First-principles data

At the RPBE+D3 level, AuCuBr2 (P-4m2, tetragonal) shows a hole mass (harmonic mean over directions) of 0.426 m_e.

At the GGA-PBEsol level, Li2TaSbO6 (R3, rhombohedral) (remark: doubtful) shows a hole mass (harmonic mean over directions) of 2.323 m_e.

According to GGA-PBEsol, LaLuAl2O6 (I-42m, tetragonal) ((001) in-plane biaxial strain of +1%) has a hole mass (harmonic mean over directions) of 1.138 m_e, an energy relative to the unstrained cell of 1.965 meV/atom and a mean in-plane stress, positive in tension of 3.249 GPa.

Experimentally, unstrained TiO2 (anatase, I41/amd) has a hole mass of 0.8 m_e. According to GLLB-SC, titanium(IV) oxide (P6222, hexagonal) ((10-10) in-plane biaxial strain of -2%) (remark: doubtful) has a hole mass (harmonic mean over directions) of 2.359 m_e.

According to BLYP, LiGaC (F-43m, cubic) has a hole mass (harmonic mean over directions) of 0.245 m_e.

At the GGA-PBEsol level, LiAgCl2 (P4/mmm, tetragonal) shows a hole mass (harmonic mean over directions) of 0.578 m_e, a shear modulus (Hill average) of 13.26 GPa, a Young's modulus (Hill average) of 36.40 GPa, an elastic constant C11 of 64.54 GPa and an elastic constant C12 of 42.85 GPa.

According to GGA-PBE, ordered Rb0.5Li0.5TaO3 (Amm2, orthorhombic) has a hole mass (harmonic mean over directions) of 1.701 m_e.

At the r²SCAN level, ordered In0.5Ga0.5P0.75As0.25 (R3m, rhombohedral) (ε_[0001] = +3%, uniaxial) shows a hole mass (harmonic mean over directions) of 0.150 m_e, an energy relative to the unstrained cell of 8.711 meV/atom and a uniaxial stress, positive in tension of 3.969 GPa.

According to r²SCAN, germanium(IV) oxide (C2/c, monoclinic) (remark: doubtful) has a hole mass (harmonic mean over directions) of 5.102 m_e.

At the GGA-PBE level, triclinic CaGe2O5 shows a hole mass (harmonic mean over directions) of 2.696 m_e.

According to BLYP, ordered YAl0.5Ga0.5O3 (R3, rhombohedral) (remark: doubtful) has a hole mass (harmonic mean over directions) of 1.868 m_e.

According to r²SCAN, Ga5AlN6 (R3, rhombohedral) ((0001) in-plane biaxial strain of -1.6%) has a hole mass (harmonic mean over directions) of 0.547 m_e, an energy relative to the unstrained cell of 8.703 meV/atom and a mean in-plane stress, positive in tension of -7.711 GPa.

At the GGA-PBE level, Y2ScAlO6 (P4/mmm) (remark: doubtful) shows a hole mass (harmonic mean over directions) of 0.736 m_e.

At the r²SCAN level, Ba2ZrPbO6 (P4/mmm, tetragonal) (remark: doubtful) shows a hole mass (harmonic mean over directions) of 0.598 m_e.

At the GGA-PBE level, Ba3Sn2O7 (I4/mmm, tetragonal) (remark: doubtful) shows a hole mass (harmonic mean over directions) of 1.488 m_e.

According to GGA-PBEsol, ordered Sn0.2Si0.8C (I-4, tetragonal) has a hole mass (harmonic mean over directions) of 0.477 m_e, a shear modulus (Hill average) of 159.9 GPa, a Young's modulus (Hill average) of 379.6 GPa, an elastic constant C11 of 382.3 GPa and an elastic constant C12 of 93.12 GPa.